Relaxed structures from a DFT study of Sn substituting for Si at the (211) twin boundary in C11b WSi2

They can include metastable forms and reference structures, such as a clean host or a free molecule. Learned potentials proposed many of the starting structures, and made any amorphous part.

A slab (Si107SnW54), relaxed in r2SCAN with the first 27 atoms held:
162
Lattice="9.3358 3.9674 0 -2.8725 7.9348 0 0 0 38.05" pbc="T T F"
Si 0.029 4.459 16.328
Si 7.211 4.459 16.328
Si 2.183 8.426 16.328
W 5.057 3.091 16.752
W 0.03 7.058 16.752
W 7.212 7.058 16.752
Si 2.868 1.698 17.099
Si 5.023 5.665 17.099
Si 7.177 9.633 17.099
W 0.805 2.892 18.322
Si 3.208 4.113 18.301
Si 0.98 5.388 18.327
Si 8.161 5.387 18.327
W 2.959 6.859 18.322
Si -1.819 8.081 18.301
Si 5.363 8.081 18.301
Si 3.134 9.355 18.327
W 5.113 10.826 18.322
Si 2.838 1.694 19.545
Si 4.993 5.662 19.545
Si 7.147 9.629 19.545
W 5.024 3.082 19.888
W -0.003 7.05 19.888
W 7.179 7.05 19.888
Si 0.002 4.45 20.311
Si 7.183 4.449 20.311
Si 2.156 8.417 20.311
Si 1.235 6.332 6.494
Si 8.417 6.332 6.494
Si 3.39 10.3 6.494
W -0.725 4.819 7.057
W 6.457 4.819 7.057
W 1.43 8.787 7.057
Si 4.274 3.494 7.413
Si -0.753 7.462 7.413
Si 6.428 7.462 7.413
Si 2.178 2.005 7.846
Si 4.333 5.973 7.846
Si 6.487 9.94 7.846
W 0.004 0.66 8.361
W 2.159 4.627 8.361
W 4.313 8.595 8.361
Si 0.028 3.202 8.73
Si 7.21 3.203 8.73
Si 2.183 7.17 8.73
Si 0.005 5.776 9.274
Si 7.186 5.776 9.274
Si 2.159 9.743 9.274
W 5.041 4.364 9.784
W 0.014 8.332 9.784
W 7.196 8.332 9.784
Si 2.884 2.96 10.198
Si -2.143 6.927 10.198
Si 5.039 6.927 10.198
Si 0.731 1.537 10.644
Si 2.886 5.504 10.644
Si 5.04 9.472 10.644
W 0.737 4.106 11.154
W 7.919 4.106 11.154
W 2.892 8.074 11.154
Si 5.769 2.704 11.621
Si 0.742 6.672 11.621
Si 7.923 6.672 11.621
Si -1.42 5.253 12.089
Si 5.761 5.253 12.089
Si 0.734 9.22 12.089
W 3.609 3.849 12.567
W -1.418 7.816 12.567
W 5.763 7.816 12.567
Si 1.462 2.45 13.047
Si 3.616 6.418 13.047
Si 5.771 10.385 13.047
Si 1.448 4.995 13.471
Si 8.629 4.995 13.471
Si 3.602 8.962 13.471
W -0.699 3.582 13.981
W 6.483 3.582 13.981
W 1.456 7.549 13.981
Si 4.333 2.186 14.457
Si -0.694 6.153 14.457
Si 6.487 6.153 14.457
Si 4.301 4.723 14.888
Si -0.726 8.69 14.888
Si 6.455 8.69 14.889
W 2.158 3.326 15.371
W 4.313 7.293 15.371
W 6.467 11.26 15.371
Si 0.05 1.916 15.87
Si 2.204 5.884 15.87
Si 4.358 9.851 15.871
Si 0.023 1.91 20.77
Si 2.177 5.877 20.77
Si 4.331 9.844 20.77
W 2.13 3.317 21.281
W 4.284 7.284 21.28
W 6.439 11.252 21.28
Si 6.426 8.68 21.75
Si 4.271 4.712 21.752
Si -0.756 8.68 21.751
Si 4.302 2.175 22.185
Si -0.724 6.143 22.184
Si 6.457 6.143 22.184
W -0.732 3.572 22.657
W 6.449 3.571 22.657
W 1.422 7.539 22.658
Si 1.415 4.989 23.169
Si 8.597 4.989 23.166
Si 3.569 8.956 23.167
Si 1.432 2.444 23.59
Si 3.585 6.41 23.59
Si 5.74 10.378 23.588
W 3.58 3.841 24.09
W -1.446 7.809 24.087
W 5.735 7.808 24.085
Si -1.45 5.239 24.559
Si 5.729 5.238 24.562
Si 0.702 9.208 24.565
Si 5.73 2.698 25.029
Si 0.704 6.667 25.031
Si 7.887 6.665 25.027
W 0.703 4.1 25.479
W 7.883 4.099 25.476
W 2.855 8.067 25.478
Si 0.707 1.536 25.963
Si 2.861 5.501 25.965
Si 5.016 9.47 25.957
Si 2.86 2.951 26.449
Si -2.163 6.919 26.433
Si 5.017 6.919 26.43
W 5.014 4.354 26.9
W -0.016 8.323 26.901
W 7.171 8.322 26.893
Si -0.018 5.752 27.41
Si 7.162 5.754 27.403
Si 2.131 9.723 27.413
Si -0.014 3.207 27.861
Si 7.157 3.21 27.853
Si 2.131 7.176 27.86
W -0.022 0.644 28.262
W 2.134 4.613 28.278
W 4.294 8.582 28.261
Si 2.131 2.052 28.825
Si 4.283 6.026 28.776
Si 6.436 9.992 28.775
Si -0.726 7.419 29.322
Si 6.464 7.421 29.308
Si 4.295 3.451 29.362
W -0.746 4.873 29.688
W 6.439 4.882 29.683
W 1.419 8.826 29.674
Si -0.734 2.256 30.203
Si 1.418 6.224 30.211
Si 3.578 10.186 30.202
Si 8.539 3.729 30.623
Si 3.528 7.697 30.621
Si 1.38 3.741 30.666
W 1.343 1.069 31.012
W 3.562 5.12 31.004
W 5.705 9.032 30.989
Si -1.668 6.562 31.544
Si 5.546 6.589 31.542
Sn 3.457 2.542 32.048

A slab (Si107SnW54), relaxed in r2SCAN with the first 27 atoms held:
162
Lattice="9.3358 3.9674 0 -2.8725 7.9348 0 0 0 38.05" pbc="T T F"
Si 0.029 4.459 16.328
Si 7.211 4.459 16.328
Si 2.183 8.426 16.328
W 5.057 3.091 16.752
W 0.03 7.058 16.752
W 7.212 7.058 16.752
Si 2.868 1.698 17.099
Si 5.023 5.665 17.099
Si 7.177 9.633 17.099
W 0.805 2.892 18.322
Si 3.208 4.113 18.301
Si 0.98 5.388 18.327
Si 8.161 5.387 18.327
W 2.959 6.859 18.322
Si -1.819 8.081 18.301
Si 5.363 8.081 18.301
Si 3.134 9.355 18.327
W 5.113 10.826 18.322
Si 2.838 1.694 19.545
Si 4.993 5.662 19.545
Si 7.147 9.629 19.545
W 5.024 3.082 19.888
W -0.003 7.05 19.888
W 7.179 7.05 19.888
Si 0.002 4.45 20.311
Si 7.183 4.449 20.311
Si 2.156 8.417 20.311
Si 1.236 6.332 6.494
Si 8.417 6.332 6.494
Si 3.39 10.3 6.494
W -0.725 4.819 7.057
W 6.457 4.819 7.057
W 1.43 8.787 7.057
Si 4.274 3.494 7.413
Si -0.753 7.462 7.413
Si 6.428 7.462 7.413
Si 2.178 2.005 7.846
Si 4.333 5.973 7.846
Si 6.487 9.94 7.846
W 0.004 0.66 8.361
W 2.159 4.627 8.36
W 4.313 8.595 8.36
Si 0.028 3.203 8.73
Si 7.21 3.203 8.73
Si 2.183 7.17 8.73
Si 0.005 5.776 9.274
Si 7.186 5.776 9.274
Si 2.159 9.743 9.274
W 5.042 4.364 9.784
W 0.015 8.332 9.784
W 7.196 8.332 9.784
Si 2.885 2.96 10.198
Si -2.142 6.927 10.198
Si 5.039 6.927 10.198
Si 0.731 1.537 10.645
Si 2.886 5.504 10.644
Si 5.04 9.472 10.644
W 0.737 4.106 11.154
W 7.919 4.106 11.154
W 2.892 8.074 11.154
Si 5.769 2.704 11.622
Si 0.742 6.672 11.621
Si 7.923 6.672 11.621
Si -1.42 5.253 12.089
Si 5.761 5.253 12.089
Si 0.734 9.22 12.089
W 3.609 3.849 12.566
W -1.418 7.816 12.566
W 5.763 7.816 12.566
Si 1.462 2.45 13.047
Si 3.617 6.418 13.047
Si 5.771 10.385 13.047
Si 1.448 4.995 13.471
Si 8.629 4.995 13.471
Si 3.602 8.962 13.471
W -0.698 3.582 13.981
W 6.483 3.582 13.981
W 1.456 7.549 13.981
Si 4.333 2.186 14.458
Si -0.694 6.153 14.457
Si 6.487 6.153 14.457
Si 4.301 4.723 14.889
Si -0.726 8.69 14.889
Si 6.455 8.69 14.889
W 2.158 3.326 15.371
W 4.313 7.293 15.371
W 6.467 11.26 15.371
Si 0.05 1.916 15.871
Si 2.204 5.884 15.871
Si 4.359 9.851 15.871
Si 0.023 1.909 20.77
Si 2.178 5.877 20.771
Si 4.331 9.844 20.772
W 2.13 3.317 21.279
W 4.285 7.285 21.28
W 6.439 11.252 21.279
Si 4.271 4.713 21.752
Si -0.756 8.68 21.75
Si 6.426 8.679 21.75
Si 4.302 2.175 22.185
Si -0.724 6.142 22.185
Si 6.456 6.142 22.186
W -0.732 3.57 22.656
W 6.45 3.571 22.657
W 1.423 7.538 22.655
Si 1.416 4.989 23.169
Si 8.597 4.988 23.168
Si 3.57 8.956 23.171
Si 1.434 2.442 23.589
Si 3.585 6.41 23.593
Si 5.74 10.375 23.59
W 3.58 3.841 24.086
W -1.447 7.806 24.084
W 5.736 7.808 24.083
Si -1.451 5.237 24.559
Si 5.729 5.239 24.564
Si 0.703 9.207 24.562
Si 5.73 2.697 25.028
Si 0.705 6.665 25.032
Si 7.885 6.664 25.03
W 0.701 4.098 25.475
W 7.884 4.097 25.475
W 2.847 8.063 25.476
Si 0.709 1.533 25.961
Si 2.858 5.507 25.973
Si 5.01 9.467 25.974
Si 2.864 2.954 26.438
Si -2.165 6.914 26.433
Si 5.018 6.913 26.429
W 5.015 4.367 26.903
W -0.016 8.32 26.886
W 7.18 8.316 26.897
Si -0.012 5.757 27.405
Si 7.158 5.751 27.409
Si 2.136 9.723 27.403
Si -0.023 3.205 27.856
Si 7.156 3.203 27.855
Si 2.157 7.185 27.91
W 4.308 8.593 28.217
W -0.015 0.647 28.268
W 2.126 4.609 28.266
Si 2.137 2.055 28.785
Si 4.264 6.042 28.819
Si 6.42 9.985 28.783
Si 4.322 3.437 29.326
Si -0.732 7.404 29.309
Si 6.444 7.442 29.315
W -0.74 4.869 29.689
W 6.442 4.851 29.705
W 1.35 8.853 29.662
Si -0.729 2.249 30.213
Si 1.447 6.233 30.206
Si 3.571 10.099 30.168
Si 1.353 3.729 30.628
Si 8.559 3.721 30.616
W 1.384 1.084 31
W 3.527 5.038 31.031
W 5.71 9.051 31.022
Si 5.493 6.56 31.418
Si 3.366 2.591 31.511
Si -1.641 6.539 31.523
Sn 3.157 7.848 31.929

A slab (Si107SnW54), relaxed in r2SCAN with the first 27 atoms held:
162
Lattice="9.3358 3.9674 0 -2.8725 7.9348 0 0 0 38.05" pbc="T T F"
Si 0.029 4.459 16.328
Si 7.211 4.459 16.328
Si 2.183 8.426 16.328
W 5.057 3.091 16.752
W 0.03 7.058 16.752
W 7.212 7.058 16.752
Si 2.868 1.698 17.099
Si 5.023 5.665 17.099
Si 7.177 9.633 17.099
W 0.805 2.892 18.322
Si 3.208 4.113 18.301
Si 0.98 5.388 18.327
Si 8.161 5.387 18.327
W 2.959 6.859 18.322
Si -1.819 8.081 18.301
Si 5.363 8.081 18.301
Si 3.134 9.355 18.327
W 5.113 10.826 18.322
Si 2.838 1.694 19.545
Si 4.993 5.662 19.545
Si 7.147 9.629 19.545
W 5.024 3.082 19.888
W -0.003 7.05 19.888
W 7.179 7.05 19.888
Si 0.002 4.45 20.311
Si 7.183 4.449 20.311
Si 2.156 8.417 20.311
Si 1.235 6.332 6.495
Si 8.417 6.332 6.495
Si 3.39 10.3 6.495
W -0.725 4.819 7.057
W 6.457 4.819 7.057
W 1.43 8.787 7.057
Si 4.274 3.494 7.413
Si -0.753 7.462 7.413
Si 6.428 7.462 7.413
Si 2.178 2.005 7.846
Si 4.333 5.972 7.846
Si 6.487 9.94 7.846
W 0.004 0.66 8.361
W 2.159 4.627 8.361
W 4.313 8.595 8.361
Si 0.028 3.202 8.73
Si 7.21 3.202 8.73
Si 2.183 7.17 8.73
Si 0.005 5.776 9.274
Si 7.186 5.776 9.274
Si 2.159 9.743 9.274
W 5.041 4.364 9.784
W 0.014 8.332 9.784
W 7.196 8.332 9.784
Si 2.884 2.96 10.198
Si -2.143 6.927 10.198
Si 5.039 6.927 10.198
Si 0.731 1.537 10.644
Si 2.886 5.504 10.644
Si 5.04 9.472 10.644
W 0.737 4.106 11.154
W 7.919 4.106 11.154
W 2.892 8.074 11.154
Si 5.769 2.704 11.621
Si 0.742 6.672 11.621
Si 7.923 6.672 11.621
Si -1.42 5.253 12.089
Si 5.761 5.253 12.089
Si 0.734 9.22 12.089
W 3.609 3.849 12.567
W -1.418 7.816 12.567
W 5.763 7.816 12.567
Si 1.462 2.45 13.047
Si 3.617 6.418 13.047
Si 5.771 10.385 13.047
Si 1.448 4.995 13.471
Si 8.629 4.995 13.471
Si 3.602 8.962 13.471
W -0.699 3.582 13.981
W 6.483 3.582 13.981
W 1.456 7.549 13.981
Si 4.333 2.186 14.457
Si -0.694 6.153 14.457
Si 6.487 6.153 14.457
Si 4.301 4.723 14.888
Si -0.726 8.69 14.888
Si 6.455 8.69 14.888
W 2.158 3.325 15.371
W 4.313 7.293 15.371
W 6.467 11.26 15.371
Si 0.05 1.916 15.87
Si 2.204 5.884 15.87
Si 4.358 9.851 15.87
Si 0.023 1.909 20.769
Si 2.177 5.877 20.77
Si 4.331 9.844 20.771
W 2.13 3.317 21.28
W 4.285 7.284 21.281
W 6.439 11.252 21.28
Si 4.271 4.712 21.75
Si -0.756 8.68 21.75
Si 6.426 8.68 21.751
Si 4.303 2.175 22.183
Si -0.724 6.143 22.184
Si 6.457 6.143 22.184
W -0.732 3.571 22.656
W 6.449 3.571 22.658
W 1.423 7.539 22.657
Si 1.415 4.99 23.169
Si 8.596 4.989 23.168
Si 3.568 8.955 23.17
Si 1.432 2.444 23.59
Si 3.585 6.41 23.589
Si 5.741 10.377 23.588
W 3.581 3.84 24.086
W -1.448 7.807 24.086
W 5.734 7.808 24.087
Si -1.449 5.239 24.563
Si 5.729 5.24 24.56
Si 0.704 9.206 24.559
Si 5.73 2.698 25.027
Si 0.703 6.662 25.035
Si 7.887 6.667 25.027
W 0.698 4.1 25.474
W 7.881 4.099 25.479
W 2.854 8.063 25.486
Si 0.706 1.536 25.958
Si 2.863 5.503 25.955
Si 5.015 9.469 25.957
Si 2.858 2.957 26.444
Si -2.162 6.916 26.433
Si 5.013 6.916 26.439
W 5.022 4.355 26.899
W -0.02 8.32 26.891
W 7.168 8.323 26.896
Si 0.003 5.752 27.446
Si 7.16 5.756 27.396
Si 2.133 9.712 27.399
Si -0.019 3.212 27.862
Si 7.151 3.212 27.864
Si 2.109 7.165 27.911
W 2.161 4.585 28.243
W -0.025 0.645 28.265
W 4.3 8.58 28.266
Si 2.137 2.047 28.77
Si 4.236 6.017 28.78
Si 6.428 10.001 28.771
Si 4.317 3.422 29.312
Si -0.721 7.412 29.296
Si 6.454 7.414 29.314
W -0.805 4.85 29.692
W 6.415 4.88 29.694
W 1.421 8.86 29.691
Si -0.735 2.26 30.202
Si 3.584 10.183 30.214
Si 1.421 3.749 30.541
Si 8.54 3.763 30.637
Si 3.569 7.696 30.591
W 1.393 1.124 30.99
W 3.688 5.033 31.035
W 5.722 9.052 30.99
Sn 1.189 6.416 31.236
Si 3.349 2.626 31.592
Si -1.662 6.587 31.564
Si 5.552 6.605 31.576
